formula & system & theory & remark & result \\
\hline
clean Si(001)-(2×1) under +3.0% biaxial strain & reaction AsH3(g) → AsH2* + H* (dissociative adsorption) at the two atoms of one dimer (bare Si and bare Si), 2.51 nm² cell & HSE06-D3(BJ)//r2SCAN+rVV10 & not checked against measurements & adsorption energy of the reactant before it reacts (negative values mean binding) -1.16 eV; ΔE$_{rxn}$ from the separated reactants to the product -2.65 eV \\
α-cristobalite SiO$_2$(101) at a single-silanol coverage of 4.9 groups/nm² & etch step (*O)3Si(NH2) + HCl(g) → (*O)3SiCl + NH3(g) (HCl replacing NH2), 1.63 nm² cell & HSE06-D3(BJ)//r2SCAN+rVV10 with a CCSD(T) cluster correction & not checked against measurements; a lower adsorbed state, with the proton already passed, may exist & ΔE$_{ads}$ prior to reaction (< 0 when bound) -0.49 eV \\